Simulation summary

With rev-vdW-DF2, we obtain for CH adsorbed on Ru(0001) precovered with 3.9 N per nm² (1.02 nm² cell) (remark: this method missed its lab check on clean surfaces; the search may have missed a lower arrangement of the layer) a formation energy referenced to gas-phase CH4 and H2 of 0.97 eV and a ΔΔE_ads vs. clean surface (positive = weaker binding) of 0.54 eV.
Calculations on a single N-for-O substitution in an amorphous oxide with cation composition In:Ga:Zn = 3:1:1 (on a threefold O site with In neighbors at 2.09, 2.12 and 2.15 Å in the pristine host, Fermi energy at the conduction band edge, with respect to ½N2 and ½O2) with HSE06 (relaxed in HSE06) (remark: a learned potential made the glass; not checked against measurements, and a related check on crystals missed; one site in one model) yield a formation energy of the defect in the +1 charge state of 5.31 eV, a formation energy of the defect in the 0 charge state of 4.55 eV and a formation energy of the defect in the -1 charge state of 4.47 eV.
Calculations on a silicon vacancy (V_Si) in the vicinity of the Si(001)-Si4O5N2 interface (site coordinated to 4 Si in the Si layer, 5.0 Å from interface 2, Fermi level at the top of the Si valence band, with respect to elemental Si) with r2SCAN (remark: one site in one model; the defect moves or rebonds away from this site; not checked against measurements) yield a formation energy, charge state -1 of 2.97 eV.
Calculations on CH3C(CH2)(CH3)N adsorbed on Mo(110) with rev-vdW-DF2 (remark: this method missed its lab check) yield a formation energy (gas-phase references: CH4, NH3, H2) of 1.12 eV.
Calculations on CH3CH2CH2CH2 adsorbed on the Al-terminated θ-CuAl2(001) surface with optB88-vdW//rev-vdW-DF2 (remark: the same calculation in rev-vdW-DF2 missed its lab check) yield a formation energy referenced to gas-phase CH4 and H2 of 1.88 eV.
Calculations on Ta(HF)NF2 adsorbed on N-terminated ε-TaN(10-11) with RPBE//rev-vdW-DF2 (remark: the same calculation in rev-vdW-DF2 missed its lab check; some starts fell apart, so it may be short-lived) yield a formation energy taking Ta(s), HF(g), NH3(g) and H2(g) as the reference states of -4.43 eV.
Calculations on a silicon vacancy near the interface between SiO2 and Si(001) in model 3 (site coordinated to 4 Si in the Si layer, 4.8 Å from interface 2, Fermi level at the top of the Si valence band, with respect to elemental Si) with HSE06 (remark: one site in one model; the defect moves or rebonds away from this site; not checked against measurements) yield a formation energy, charge state -1 of 3.86 eV.
Calculations on the Si-terminated C49-TiSi2(021) slab (cell edges a < c < b) with adsorbed SiH3 with RPBE//rev-vdW-DF2 (remark: the same calculation in rev-vdW-DF2 missed its lab check) yield a formation energy referenced to gas-phase SiH4 and H2 of -0.44 eV.